Calculated properties

ordered Hf₀.₅Zr₀.₅O₂ in P1̄, substitutional cerium on the hafnium site (Ce_Hf), an ordered alloy by HSE06 (remark: less sure for a partly filled d or f shell; the host's gap may be too narrow; not checked against measurements) → transition level above valence band (0/-1) 3.58 eV, transition level below conduction band (0/-1) 1.87 eV
amorphous oxide with a metal composition of In:Ga:Zn = 5:1:3, Ga atom (bonded to 4 O; 3.32 Å from the defect) at interstitial H (charge -1; as H on metal; nearest metals Zn at 1.7 Å, In at 1.9 Å, In at 2.7 Å, In at 3.3 Å and Ga at 3.3 Å) by r²SCAN (remark: such values missed their lab check; a learned potential made the glass; usually not the lowest form at this charge) → quadrupole coupling C_Q of ⁷¹Ga -13.7 MHz, field-gradient asymmetry η 0.73
hexagonal SiC in P6₃mc, (0001) cleavage with H occupying interstitial sites on the fracture plane, 4H polytype, 6.1 H per nm² or 1 per 2 primitive cells of the plane, neutral cell, cut between atomic planes 1.89 Å apart, with Si outermost on one side and C on the other by r²SCAN (remark: not checked against measurements; may depend on the slab's thickness) → change in the relaxed work of separation per H atom (its segregation energy from the crystal to the new surface, negative if it embrittles) -4.91 eV, relative change in the relaxed work of separation (from the pure crystal's) -68.6 %, relaxed work of separation (both faces together) 2.20 J/m²
elementary step HI_ad → H_ad + I_ad on the Ru(0001) surface in the presence of 2.0 coadsorbed CH₂CHCHCH₂ per nm², 1.02 nm² cell by RPBE//rev-vdW-DF2 (remark: not checked against measurements) → reaction energy (each species adsorbed separately) -2.34 eV
rock-salt MgO, phosphorus interstitial (Pᵢ), charge -1, no free-carrier scattering, 1e20 defects/cm³ by r2SCAN + T-matrix and Boltzmann transport (remark: this method missed its lab check on dopants that give free carriers; the defect's scattering is probably a little low) → lattice thermal conductivity at 300 K (free paths limited by boundaries to 20 nm) 13.4 W/(m K), lattice thermal conductivity at 300 K (free paths limited by boundaries to 100 nm) 18.8 W/(m K), lattice thermal conductivity at 300 K (free paths limited by boundaries to 1000 nm) 24.3 W/(m K)
amorphous ternary oxide containing indium and zinc in a mole ratio of 2 to 1, O atom (bonded to 4 In; to 3 In without the defect; 3.56 Å from the defect) at interstitial H (charge +1; as a hydroxyl; nearest metals In at 2.6 Å, In at 2.7 Å, In at 2.8 Å, In at 2.9 Å and In at 3.0 Å) by r²SCAN (remark: not checked against measurements; a learned potential made the glass; without the cell's charged background, about 0.2 eV higher per unit of positive charge; with the core hole its sign may differ) → initial-state O 1s binding-energy shift (relative to its element's mean in the defect-free film) 0.07 eV, initial-state O 1s binding-energy shift (relative to the same atom without the defect) 0.28 eV
dissociation of adsorbed AlF₂I into AlF₂* and I* on Al-terminated NiAl(100) by harmonic transition-state theory on RPBE//rev-vdW-DF2 → log10 of the forward rate constant in s⁻¹ (200 °C) 10.9, log10 of the forward rate constant in s⁻¹ (300 °C) 11.2, log10 of the forward rate constant in s⁻¹ (400 °C) 11.4, log10 of the backward rate constant in s⁻¹ (300 °C, per site at unit coverages) 9.4, log10 of the reaction probability per collision from the gas (300 °C) 0.0
amorphous ternary oxide containing indium and gallium in a mole ratio of 1 to 5, Ga atom (bonded to 4 O; 2.36 Å from the defect) at an O vacancy holding two H (charge 0; as two H on metals; the missing O was bonded to 1 In and 2 Ga; nearest metals Ga at 1.6 Å, Ga at 2.1 Å, In at 2.4 Å, Ga at 3.2 Å and Ga at 3.6 Å) by r²SCAN (remark: such values missed their lab check; a learned potential made the glass) → quadrupole coupling C_Q of ⁷¹Ga -17.5 MHz, field-gradient asymmetry η 0.46
ordered In₀.₅Ga₀.₅As, knocked-on gallium atom, CuAu-ordered zinc blende structure, bonded to 4 As, 144-atom cell at 0 K, kicked along [0.33 -1 -0.5], 25° from pointing at a bonded neighbour, on a line that passes 1.0 Å from the As atom 2.3 Å ahead, one trajectory after a recoil of 11.9 eV by r2SCAN molecular dynamics → closest Ga-In approach in the cell 2.53 Å, closest In-In approach in the cell 3.48 Å
the aqueous cleavage of the Si-H bond of SiH(OH)2-H by OH⁻, 3 further explicit waters, etchant at 1 mol/L, associative path by DLPNO-CCSD(T)/CBS//B3LYP-D4 plus ωB97M-V/SMD solvation (remark: this method missed its lab check) → Gibbs energy of the reactant complex relative to the separated reactants (25 °C) -6.0 kJ/mol, Gibbs energy of the first transition state relative to the separated reactants (Si-O forms, 25 °C) 43.9 kJ/mol, Gibbs energy of the first intermediate relative to the separated reactants (adduct, 25 °C) 1.3 kJ/mol, Gibbs energy of the second transition state relative to the separated reactants (Si-H breaks, 25 °C) 38.3 kJ/mol, Gibbs energy of the second intermediate relative to the separated reactants (with the bond broken and a new group on the center, 25 °C) 8.1 kJ/mol, Gibbs energy of the third transition state relative to the separated reactants (H transfer, 25 °C) 11.7 kJ/mol
amorphous In-Ga oxide (In:Ga = 1:1), O atom (neighbours Ga at 1.84 Å (which has 4 O), Ga at 2.08 Å (5 O), Ga at 2.18 Å (5 O), In at 2.23 Å (6 O)), defect-free, quenched sample 8, 1 eV broadening, energy scale calibrated to ZnO's measured peak by LAK with a full core hole on r2SCAN geometries (remark: not checked against measurements; a learned potential made the glass) → peak cross-section of the O K-edge absorption (1st of 2 peaks) 1.04 Mb, peak cross-section of the O K-edge absorption (2nd of 2 peaks) 0.97 Mb
InN (112̄0) surface, otherwise clean, reaction CH3* + H* → CH4(g) (recombinative desorption) at two bonded surface atoms (In-CH3 and N-H), 1.40 nm² cell by r2SCAN+rVV10 (remark: the saddle covers only a later part of the step; the surface rearranged as it relaxed) → zero-point correction to the activation barrier -0.15 eV
Al₀.₆₇Sc₀.₃₃N in the flat-layer P6_3/mmc-type hexagonal structure (planarity imposed), with Mg on 2.08% and Si on 2.08% of cation sites, stress-free, one quasi-random Al30Sc16SiMgN48 cell by r2SCAN+rVV10 (remark: not checked against measurements) → lattice constant a 3.433 Å, lattice constant c 4.274 Å
Te segregated at the Σ3 (111)[11̄0] symmetric tilt grain boundary in fcc Cu, most stable site, one solute atom per 0.66 nm² by r²SCAN → shortest Te-Cu distance from the solute 2.62 Å, Bader charge of the Te solute -0.15 e, Voronoi volume of the Te solute 12.9 Å³
gaseous SiH3(CF3), name: (trifluoromethyl)silane by binary-encounter-Bethe (BEB) theory on G0W0 levels//ωB97X-D3(BJ) (remark: this method missed its lab check) → peak total electron-impact ionization cross section 8.91 Å²
H_i defect in amorphous In-Ga-Sn oxide, cation ratio In:Ga:Sn = 4:1:1, 155-atom sample no. 1 by HSE06 (relaxed in HSE06) + transition-state theory with r2SCAN prefactors (remark: a learned potential made the glass; the activation energy is too high, to judge by measurements on In-Ga-Zn oxides) → log10 of the defect's diffusivity in cm²/s (charge +1, at 100 °C) -18.4, log10 of the defect's diffusivity in cm²/s (charge +1, at 200 °C) -14.9, log10 of the defect's diffusivity in cm²/s (charge +1, at 300 °C) -12.6, log10 of the defect's diffusivity in cm²/s (charge +1, at 400 °C) -11.0
hydroxylated α-Al2O3(0001), with 15.3 bridging OH per nm², band of the O-H stretch of weakly hydrogen-bonded OH bonded to two Al (one mode per cell) at the reacting site before the step O-MoCl4* + H2O → O-MoCl3(OH)* + HCl (earlier: MoCl5 binds at O-H and loses Cl as HCl), 1.4 nm² cell by rev-vdW-DF2 (remark: not checked against measurements) → infrared intensity (per cell, field normal to the surface) 120 km/mol
c-[CCHCHCH(O)CHCH]* + O* → c-[CCCHCH(O)CHCH]* + OH* on Ir(100) by rev-vdW-DF2 (remark: not checked against measurements) → reaction energy (each species adsorbed separately) -0.05 eV
cubic Ta in Im3̄m, randomly distributed Br_Ta substitutional defects, 3.0 per 100 lattice sites, atoms at rest, averaged over directions by LDA + Kubo-Greenwood on PBEsol geometries → residual resistivity 21.2 μΩ cm, residual resistivity per defect concentration 7.1 μΩ cm per % of sites
NH₂NH on Mo(110) with 1.8 preadsorbed CH₂CHCHCH₂ per nm², 1.12 nm² cell by rev-vdW-DF2 (remark: the layer has a lower arrangement that the search missed) → net Bader charge on the adsorbate -0.51 e, work function change on adsorption -0.56 eV, highest harmonic wavenumber of the adsorbate 3337 cm-1
clean Si(001)-2×1 (4-dimer supercell), neutral Te atom on Si's site, 1.18 nm² cell by r2SCAN+rVV10 (remark: this method missed its lab check; includes a rearrangement of the surface) → segregation energy from the ninth atomic layer to the top atomic layer (negative if favourable) -3.47 eV, segregation energy from the ninth atomic layer to the third atomic layer (under a dimer row) (negative if favourable) -0.95 eV, segregation energy from the ninth atomic layer to the fourth atomic layer (under a dimer row) (negative if favourable) -1.59 eV
h-BN in P6₃/mmc, magnesium–nitrogen defect pair (Mg_B–N_B), at the measured lattice, charge 0, C1 symmetry by r²SCAN → bond length N-N (the shortest at the defect) 1.320 Å, net spin moment 1 μB
the reaction vtms* → Si(CH3)2(CHCH2)* + CH3* on Al/Cu-terminated η2-CuAl(001) (axes b < c < a), vtms: vinyltrimethylsilane, SiC5H12 by harmonic transition-state theory on r2SCAN+rVV10//rev-vdW-DF2 (remark: the same calculation in rev-vdW-DF2 missed its lab check on barriers) → log10 of the forward rate constant in s⁻¹ (200 °C) -4.5, log10 of the forward rate constant in s⁻¹ (300 °C) -1.5, log10 of the forward rate constant in s⁻¹ (400 °C) 0.6, log10 of the backward rate constant in s⁻¹ (300 °C, per site at unit coverages) -2.4, log10 of the reaction probability per collision from the gas (300 °C) -5.2
reaction cyclo[CCHCHCHCH]* → CHCHCHCHC* on Al/Ru-terminated RuAl(110) by rev-vdW-DF2 → C-C distance in the transition state (breaking bond) 2.09 Å, magnitude of the transition state's imaginary frequency (rigid slab) 196 cm-1, net Bader charge on the adsorbate in the transition state -1.57 e, zero-point correction to the forward barrier -0.12 eV